r2SCAN+rVV10 run on bare TiN(100) slab, reaction MoCl5 → MoCl4* + Cl* at a full inhibitor layer of ethanethiol (bound by EtSH → C2H5S* + ½ H2; 5.0 per nm²), less one molecule per cell,, 1.78 nm² periodic slab model (remark: not checked against measurements; from a constrained structure, not a true saddle) finished: ETS relative to the separated reactants = -3.00 eV, surface reaction barrier starting from the adsorbed state = 0.71 eV, inhibitor-induced shift in transition-state energy (inhibited minus uninhibited surface, each at its best site) = 2.63 eV
transition-state theory on rev-vdW-DF2//r2SCAN+rVV10 run on clean Ru(0001) surface, reaction Ta(NtBu)(NMe2)3 → Ta(NtBu)(NMe2)2* + NMe2* (Ta(NtBu)(NMe2)3 = (tert-butylimido)tris(dimethylamido)tantalum) at a full inhibitor layer of butanethiol (bound by BuSH → C4H9S* + ½ H2; 5.7 per nm²), A = 1.57 nm², P = 10 Pa (remark: not checked against measurements; a surface atom is drawn up, over an unknown barrier; from a constrained structure, not a true saddle; the final products' energy is unknown; with estimated vibrations) finished: log10(r_net / s⁻¹) per site at 150 °C, competing reactions neglected = -88.6, log10(r_net / s⁻¹) per site at 250 °C, competing reactions neglected = -73.0, log10(r_net / s⁻¹) per site at 350 °C, competing reactions neglected = -62.3